DFT results

amorphous In-Zn mixed oxide with a molar In-to-Zn ratio of 5:1, In atom (bonded to 5 O; 2.93 Å from the defect) at interstitial H (charge -1; as H on metal; nearest metals In at 1.9 Å, In at 2.0 Å, In at 2.7 Å, In at 2.9 Å and In at 3.4 Å) by LAK on r2SCAN geometries (remark: such values missed their lab check, which had only other elements; a learned potential made the glass; usually not the lowest form at this charge; includes a lasting rearrangement of the glass) -> quadrupole coupling C_Q of ¹¹⁵In 203 MHz
an adlayer of SiH on Si-terminated IrSi(011) (axes b < a < c), 1.57 nm² cell by rev-vdW-DF2 (remark: not checked against measurements; at best metastable in rev-vdW-DF2) -> mean formation energy per adsorbate (5.1 per nm², against SiH4(g) and H2(g)) -1.17 eV, mean formation energy per adsorbate (10.2 per nm², against SiH4(g) and H2(g)) -0.68 eV
amorphous SiO2 on rutile SnO2(101), mean line of the regular O atoms inside the amorphous SiO2 in a stack by PBEsol ΔSCF on HSE06 geometries (remark: one small model of the interface; includes this model's interface dipole) -> core-level O 1s binding energy (from the valence band maximum of rutile SnO2, calibrated to one measured line) 530.02 eV
gas-phase dissociative electron attachment e⁻ + SiEt3Cl → SiEt2Cl + C2H5⁻ by r2SCAN-D4//ωB97X-D3(BJ) (remark: not checked against measurements) -> thermochemical threshold energy at 0 K 3.87 eV
a-SiO2 (4.1 OH/nm²), reaction O-[C4H12NSi]* + HfCp(OMe)3 → O-Hf(C5H5)(OMe)2* + [C4H12NSi]OMe (HfCp(OMe)3 = (cyclopentadienyl)trimethoxohafnium) at a full inhibitor layer of bis(dimethylamino)dimethylsilane (bound by SiMe2(NMe2)2 + H* → SiC4H12N* + C2H7N; 2.1 per nm²), less one molecule per cell,, slab cell with a surface area of 1.45 nm² by ωB97M-V//r2SCAN+rVV10 (remark: not checked against measurements; from a constrained structure, not a true saddle; one patch of a glass that a learned potential made; the reference layer relaxed to a lower form; the slab has a lower form) -> transition-state energy (relative to the separated reactants) 0.38 eV, activation barrier (from the adsorbed state) 1.35 eV
reaction Ir(MeCp)* → Ir* + (MeCp)* on Ir(111) by r2SCAN+rVV10//rev-vdW-DF2 (remark: the same calculation in rev-vdW-DF2 missed its lab check; DFT didn't follow the whole path) -> activation barrier from the adsorbed reactant 1.30 eV
polar orthorhombic (Pca21) Hf0.5Zr0.5O2 with Ti on 6.25% of the cation sites, (001) film at -3% biaxial strain, one quasi-random Hf15Zr15Ti2O64 cell, uniform polarization reversal with oxygen crossing the cation planes, through Pbcm by r2SCAN+rVV10 -> mean travel of the anions relative to the cations 0.661 Å, effective charge of an anion over its travel -1.93 e
amorphous In-Ga mixed oxide with a molar In-to-Ga ratio of 1:5, O atom (bonded to 3 Ga; 3.37 Å from the defect) at interstitial H (charge +1; as a hydroxyl; nearest metals Ga at 2.3 Å, Ga at 2.6 Å, Ga at 2.6 Å, Ga at 2.7 Å and Ga at 2.9 Å) by r²SCAN (remark: not checked against measurements; a learned potential made the glass; without the cell's charged background, about 0.2 eV higher per unit of positive charge; with the core hole its sign may differ) -> initial-state O 1s binding-energy shift (relative to its element's mean in the defect-free film) -0.29 eV, initial-state O 1s binding-energy shift (relative to the same atom without the defect) 0.00 eV
bare Mo(110) as against amorphous SiO2 with 4.1 × 10¹⁴ OH/cm², initial uptake of Mo(CO)6 after the inhibitor CF3COOH (100 Pa; a full layer wherever it stays), precursor partial pressure 10 Pa by transition-state theory on r2SCAN+rVV10 (no better than guessing on published processes) (remark: this method missed its lab check on sticking probabilities; first steps on ideal surfaces, not a film's selectivity; one patch of a glass that a learned potential made; the limits are for a further step that takes 1 s or no time; the slab has a lower form; this approach missed its lab check on selectivity; uptake on Mo(110) is rough) -> lower limit of log10 of the uptake rate on Mo(110) over that on SiO2 (150 °C) -8.9, lower limit of log10 of the uptake rate on Mo(110) over that on SiO2 (250 °C) -10.0, upper limit of log10 of the uptake rate on Mo(110) over that on SiO2 (150 °C) -4.4, upper limit of log10 of the uptake rate on Mo(110) over that on SiO2 (250 °C) -4.2
a-HfO2 (6.7 OH/nm²), reaction O-H* + HfCp2Cl2 → O-Hf(C5H5)Cl2* + CpH (HfCp2Cl2 = dichlorobis(cyclopentadienyl)hafnium) at a full inhibitor layer of acetylacetone (enol) (bound by Hacac + OH* → C5H7O2* + H2O; 3.3 per nm²), at a gas pressure of 10 Pa, in a 1.19 nm² simulation cell by transition-state theory on rev-vdW-DF2//r2SCAN+rVV10 (remark: not checked against measurements; from a constrained structure, not a true saddle; one patch of a glass that a learned potential made; with estimated vibrations) -> log10 of the rate constant of the reaction from the adsorbed state in s⁻¹ (250 °C) -27.5
Be/Hf co-substituted wurtzite AlN with cation-site fractions of 16.7% Be and 16.7% Hf, zero external stress, random alloy modelled by one Al32Be8Hf8N48 SQS by GGA-PBEsol -> longitudinal sound speed along c at open circuit 7.72 km/s
Si-Sn bond oxidation in an aqueous medium with H2O2 as the oxidizing agent (SiGeSn represented by a SiF3-SnH3 cluster), 3 extra explicit H2O, [etchant] = 1 M, multistep oxidation pathway by LC-ωPBE-D3(BJ)/SMD//B3LYP-D4 (remark: this method missed its lab check; the change with temperature is unreliable) -> log10 of the Eyring rate per bond in s⁻¹ (80 °C, 1 mol/L of etchant) -0.1
cleavage of the Al(AsH3)–H bond in gas-phase AlH(AsH3) by B2GP-PLYP-D3(BJ)//ωB97X-D3(BJ) (remark: not checked against measurements; the neutral has a lower form) -> bond dissociation energy at 0 K 2.92 eV
amorphous carbon-doped silicon oxide (SiCOH) with a methyl/Si molar ratio of one third (represented by Si30C10O55H30), one He atom, transition state at a single cell's bottleneck: centre to nearest atom of the empty glass 1.97 Å, shortest guest–glass separation He···H 2.14 Å by r2SCAN+rVV10 (remark: the glass is a bond-switching model; what the saddle joins is unconfirmed; the top is approximate, as no saddle converged) -> harmonic wavenumber of the guest with the glass held still (highest mode) 340 cm-1, harmonic wavenumber of the guest with the glass held still (2nd highest mode) 200 cm-1
dissociative ionization of gas-phase MnF2 by electron impact to give MnF⁺ + F + 2e⁻ by PBE0-D3(BJ)//ωB97X-D3(BJ) (remark: not checked against measurements) -> thermochemical threshold energy at 0 K 13.47 eV
corundum (Al2O3), Al-site P, charge +1, spin 1/2, about C3 symmetry, nucleus: O with 4 Al at 1.85 to 1.97 Å, 4.88 Å from the atom with the most spin, mean of 3 alike by r2SCAN on HSE06 geometries (remark: this charge is never the stable one; in a test radical the isotropic part was over 25% off the all-electron value) -> isotropic ¹⁷O hyperfine coupling a -4.64 MHz, axial ¹⁷O hyperfine coupling b (A∥ = a + 2b) -0.98 MHz
BH2N(C(CH3)(NCH3))(CH3)* → BHN(C(CH3)(NCH3))(CH3)* + H* on the Ru(10-15) surface by rev-vdW-DF2 (remark: this method missed its lab check) -> activation barrier from the adsorbed reactant 0.13 eV, energy of the transition state relative to the gas-phase reactant -3.49 eV
reaction GeCl(NH2)2(g) + e⁻ → GeCl(NH2)(g) + NH2⁻(g) by CCSD(T)//ωB97X-D3(BJ) (remark: not checked against measurements) -> thermochemical threshold energy at 0 K 0.71 eV
C [Fd-3m], Sn on C's site, charge 0, atom: C with 3 C at 1.50 Å and 1 Sn at 1.88 Å, 1.9 Å from the defect by HSE06 ΔSCF on r2SCAN geometries (remark: such values missed their lab check) -> core-level C 1s binding-energy shift (relative to the perfect crystal) -1.54 eV
β-Si3N4 [P6_3/m, #176], complex of a N-site vacancy and a Si-on-N antisite, at N sites with 3 Si neighbors (average 1.73 Å) and 3 Si neighbors (average 1.74 Å), spin moment 1 μB in the +1 charge state and 0 μB in the 0 charge state, with the +1 charge state in a metastable structure by r2SCAN + one-dimensional multiphonon theory with HSE06 coupling (remark: such values missed their lab check badly, and real capture can be far faster) -> direct multiphonon capture cross-section at 300 K (hole capture at charge 0) 1.3e-14 cm²
ZrO2 in the tetragonal P42/nmc phase with 6.25% lanthanum and 6.25% niobium substitution on the cation sublattice, Zr28La2Nb2O64 SQS supercell, one configuration, matched to the polar phase's (001) plane at 0% biaxial strain, own lowest-energy orientation by GGA-PBEsol (remark: not checked against measurements) -> mean optical permittivity 5.58
Pca2₁ Hf0.5Zr0.5O2 with 6.25% Gd on cation sites, compensated by vacancies on 1.56% of O sites, (111) film biaxially strained by -2%, one Hf15Zr15Gd2O63 SQS, P reversal in 32 f.u., lowest path found, path unconstrained by r2SCAN+rVV10 (remark: 4f levels left out) -> volume per cation site (at the transition state) 33.44 Å³, theoretical band gap (at the transition state) 3.68 eV
NH3 + SiH(OSiH3)3 reaction yielding Si(NH2)(OSiH3)3 + H2 in water, solutes in molecular (undissociated) form, 1 M in pure water, implicit solvation only by ωB97M-V/SMD//B3LYP-D4 (remark: checked against only a few measurements) -> Gibbs energy of reaction at 25 °C -41.1 kJ/mol, electronic energy of reaction -40.0 kJ/mol
4H-SiC, Ti interstitial, 4H polytype, charge +3, spin 1/2, about Cs symmetry, nucleus: Si with 4 C at 1.77 to 2.04 Å and 1 Ti at 2.31 Å, 2.31 Å from the atom with the most spin, mean of 2 alike by HSE (remark: the isotropic part lacks core polarization) -> isotropic ²⁹Si hyperfine coupling a 9.96 MHz, axial ²⁹Si hyperfine coupling b (A∥ = a + 2b) -1.22 MHz
unsupported (-101) nanosheet comprising 8 cationic layers of m-Hf0.5Zr0.5O2 (P21/c), Hf/Zr alternating plane by plane, after adsorption of 4 H2O per side per 35 Å² cell by LDA on r2SCAN+rVV10 geometries (remark: not checked against measurements; some molecules are loosely bound and turn easily; sensitive to the arrangement of H) -> magnitude of the difference between its faces' vacuum levels 0.00 eV
alpha-Ga2O3 [R-3c, #167], O-site C by HSE (remark: a further charge may be stable) -> highest stable charge 4 e, lowest stable charge -2 e
the reaction Ti(CH3)2Cp2* → Ti(CH3)Cp2* + CH3* on Al-terminated Al3Ti(110) by r2SCAN+rVV10//rev-vdW-DF2 (remark: this method puts whole depositions too far uphill) -> reaction energy (each species adsorbed separately) -0.26 eV
TiN(100) (clean surface), MoCl5 adsorbed on a full inhibitor layer of 1-hexyne (bound by BuCCH → C6H9* + ½ H2; 5.6 per nm²), at a gas pressure of 10 Pa, in a 1.78 nm² simulation cell by transition-state theory on r2SCAN+rVV10 (remark: not checked against measurements; it binds more strongly between the inhibitors; the adsorbed precursor is ionized, so this holds only at about one per cell; with estimated vibrations) -> log10 of the equilibrium fractional coverage by the intact molecule, ignoring reactions (400 °C) -4.6
CH3NC–TiSi2(131) adsorption system (Strukturbericht C54 substrate, Si/Ti termination, Miller indices in the a < b < c setting) by RPBE//rev-vdW-DF2 (remark: the same calculation in rev-vdW-DF2 missed its lab check) -> formation energy (against CH4(g), NH3(g) and H2(g)) 2.89 eV
gas-phase dissociative ionization e⁻ + NHtBu → tBu⁺ + NH + 2 e⁻, parent molecule: tert-butylaminyl radical by CCSD(T)//ωB97X-D3(BJ) (remark: not checked against measurements) -> thermochemical threshold energy at 0 K 10.10 eV
pristine RuAl (110) facet, surface Ru atom (bonded to 6 Al and 4 Ru, and to Si of the adsorbate; level with the adsorbate-free surface's top heavy atom) beside intact adsorbed Si(OEt)4, coverage 1.00 × 10¹⁴ cm⁻² by RPBE ΔSCF on r2SCAN+rVV10 geometries (remark: its lab check passed, but had no case like this; at best metastable, as a reacted form is lower) -> core-level Ru 3d5/2 binding-energy shift (relative to the substrate's own line) 0.05 eV
otherwise hydrogen-covered silicon (001)-(2×1) surface with SB steps in the rebonded configuration, reaction Si2H6(g) → Si2H5* + H* (dissociative adsorption) at the two atoms of the upper terrace's last dimer (bare Si and bare Si), lateral cell area of 4.73 nm² by RPBE//r2SCAN+rVV10 (remark: not checked against measurements; a bare dimer is flat rather than buckled in some state) -> adsorption energy before reaction (negative if bound) 0.31 eV, reaction energy (from the separated reactants to the product) -1.67 eV